## TaNb6Al (Pm-3), (210) surface
r²SCAN results
E_surf: 2.41 J/m2

## orthorhombic lanthanum nickel carbide (Amm2), (211) surface, no spin
r²SCAN results
E_surf: 1.44 J/m2

## Li8Cr3Si6F6 (I4/mmm), (110) surface
r²SCAN results
E_surf: 0.87 J/m2

## tetragonal ordered Sn0.75Ge0.25 (P-4m2), (210) surface
r²SCAN results
E_surf: 0.73 J/m2

## orthorhombic Fe2Co7Al2B8 (Immm), (010) surface
r²SCAN results
E_surf: 2.17 J/m2

## rhombohedral Li2Ta2TeO9 (R3c), (11-20) surface
r²SCAN results
E_surf: 1.16 J/m2

## monoclinic ordered Hf1.5Zr0.5NbAl (Pm), (210) surface
r²SCAN results
E_surf: 1.96 J/m2

## tetragonal calcium digermanide (I4_1/amd), (101) surface
GGA-PBEsol results
E_surf: 0.56 J/m2

## monoclinic SbTe5 (P2/m), (102) surface
r2SCAN+rVV10 results
remark: perhaps lowered by a distortion
E_surf: 0.34 J/m2

## monoclinic MnFeGe2 (P2_1), (100) surface
r²SCAN results
E_surf: 1.09 J/m2

## In3Ga3As2P4 (I-42d), (105) surface
r²SCAN results
E_surf: 0.83 J/m2

## orthorhombic sodium iodate (Pnma), (010) surface
r²SCAN results
E_surf: 0.41 J/m2

## defect chalcopyrite CdAl2Te4, (102) surface
r2SCAN+rVV10 results
E_surf: 0.55 J/m2

## tetragonal Fe2RuBe2Si3 (P4/mmm), (112) surface, no spin
r²SCAN results
E_surf: 2.14 J/m2

## orthorhombic GeS (Pnma), (102) surface
r2SCAN+D4 results
E_surf: 0.28 J/m2

## monoclinic Zr5Mo (C2/m), (40-1) surface
r²SCAN results
E_surf: 1.70 J/m2